Simulation summary

MnWIr<sub>6</sub> (space group P-6m2); WC (remark: not the ground state; doubtful: it includes the strain energy of another functional's geometry); formation energy referenced to the P63/mmc phases of WIr<sub>3</sub> and MnIr<sub>3</sub>: -0.733 meV/atom